| compound | symmetry | system | functional | remark | result |
|---|---|---|---|---|---|
| LiIr<sub>2</sub>Ga | Fm-3m, no. 225 | - | anisotropic Eliashberg theory in PBEsol | - | superconducting critical temperature T<sub>c</sub> (anisotropic Migdal–Eliashberg) 2.1 K |
| AlSbO3 | R3m | - | r2SCAN+rVV10 | - | ρ 5.80 g cm⁻³; cohesive energy E<sub>c</sub> 5.32 eV/atom |
| scandium oxychloride | Cmcm, no. 63 | - | r²SCAN | - | theoretical band gap 4.77 eV |
| LiAlSi | P6<sub>3</sub>mc, no. 186 | wavelength: 250, thickness: 10 | GGA-PBEsol | - | spectral reflectance at 250 nm 75 %; quasi-static Q<sub>LSPR</sub> (−ε<sub>1</sub>/ε<sub>2</sub>) at 250 nm 1.78; perceptual lightness L* 82; redness (a*) -5; CIE 1976 colour parameter b* -5; C* 7 |
| Ba<sub>2</sub>TaSbO<sub>6</sub> | R3, no. 146 | - | HSE | - | average volume per atom 16.4 Å³ per atom |
| Hf6FeSb2 | P-62m | - | r²SCAN | - | theoretical band gap 0.00 eV |
| LaCuO3 | R-3c | - | r²SCAN | - | ρ 7.24 g cm⁻³; cohesive energy E<sub>c</sub> 5.54 eV/atom |
| Li2GePo3 | Cmc21 | - | r2SCAN with spin-orbit coupling | - | ΔE<sub>valley</sub> (VBM, r2SCAN) 0.000 meV |
| LiYAg2P2 | P-3m1 | - | r2SCAN+rVV10 | - | net spin moment 0.00 μ_B/atom |
| RbTe | Pbam, no. 55 | - | an independent-particle absorption spectrum (r2SCAN, shifted to HSE06's gap) | by direct transitions alone, 0.59 eV above the indirect gap | absorption onset (α = 1 μm⁻¹) 2.20 eV |
| ScMoC<sub>2</sub> | Pmmn, no. 59 | - | r²SCAN | - | formation energy -0.48 eV/atom |
| RbK2PtGe4 | Pmmn | wavelength: 633, thickness: 10 | r2SCAN+rVV10 | - | difference in reflectivity between polarization directions at a wavelength of 633 nm 33 points |